Calculated properties

Within r2SCAN+rVV10, trirutile iron tellurate (no spin) is found to have an electronic density of states near the Fermi level (within about 0.4 eV) of 0.588 states/eV per atom.